Simulation summary

According to DFT-PBE, the neutral Hᵢ defect in beta-silicon carbide (supercell of 54 atoms) has a largest host-atom relaxation distance of 0.147 Å.